Simulation summary

## Ba8Ir4CuAu3 (R3m, #160)
DFT-r2SCAN results
remark: doubtful
formation energy from the elements: -0.3 eV per atom

## CuSnSbSe3 (P21/m, #11)
SCAN+rVV10 results
remark: doubtful: it includes the strain energy of another functional's geometry
formation energy from the elements: -0.2 eV per atom

## CsTl2NbSe4 (I-42m, #121)
DFT-PBEsol results
formation energy from the elements: -0.7 eV per atom

## Y5SiSe5 (C2/m, #12)
DFT-r2SCAN results
formation energy from the elements: -2.0 eV per atom

## Al4Ga2AsP5 (P1, #1)
DFT-r2SCAN results
formation energy from the elements: -0.6 eV per atom

## Ti2Co2Al (P4/mbm)
MACE-MPA-0 (machine-learned potential) results
formation energy from the elements: -0.4 eV per atom

## SrHfP2 (R3m, #160)
DFT (LDA) results
remark: doubtful: it includes the strain energy of another functional's geometry
formation energy from the elements: -1.2 eV per atom

## SrMoF6 (Fm-3m, #225)
DFT-PBEsol results
formation energy from the elements: -3.0 eV per atom